DFT results

| Formula | Space group | Case | Method | Remark | Result |
|---|---|---|---|---|---|
| GaNiO₃ | #2 | - | r2SCAN+U | - | formation energy -1.51 eV per atom |
| ordered PdSe₀.₅S₀.₅ | #26 | spin polarisation off | r2SCAN+rVV10 | - | calculated electronic band gap 0.35 eV |
| Cu2Ga2TaSe5 | P1 | - | r2SCAN+rVV10 | - | density 6.58 g/cm^3; formation energy ΔEcp relative to the most competing phases 66 meV atom⁻¹; cohesive energy Ec 4.19 eV per atom; DOS at EF 0.23 per eV per atom |
| Bi₆ZnNa | #11 | - | r2SCAN meta-GGA | - | volume 31.9 Å³/atom |
| Eu₂CsF₇(201̄) slab | #12 | - | r2SCAN+rVV10 | - | VBM depth below vacuum 6.15 eV |
| NbLi₄O₅ | #1 | - | r2SCAN meta-GGA | - | density 3.56 g/cm^3; formation energy ΔEcp relative to the most competing phases 48 meV atom⁻¹; cohesive energy Ec 5.06 eV per atom |
| CrO₂ | #60 | - | r2SCAN+U | - | modulus of rigidity 123 GPa; modulus of elasticity in tension 314 GPa |
| MoSe₃ | #3 | - | r2SCAN+rVV10 | - | density 5.75 g/cm^3; formation energy ΔEcp relative to the most competing phases 22 meV atom⁻¹; cohesive energy Ec 4.07 eV per atom |
| Al₁₆Fe₄Nb₃Hf | #123 | - | r2SCAN meta-GGA | the magnetic order is undecided | largest site-resolved magnetic moment 2.43 μB; magnetization 0.28 T; abs(P(EF)) 45 %; FM stabilisation energy against the most favourable competing order -1 meV per magnetic atom |
| AlIn₂AsP₂ | #4 | - | r2SCAN+rVV10 | - | density 4.46 g/cm^3; formation energy ΔEcp relative to the most competing phases 18 meV atom⁻¹; cohesive energy Ec 3.66 eV per atom |
| Co₂NiLiO₄ | #74 | - | r2SCAN+U | - | bulk modulus 168 GPa |
| Hf4NiB | P63/mmc | - | r2SCAN meta-GGA | - | net magnetic moment μ 0.00 μB per atom |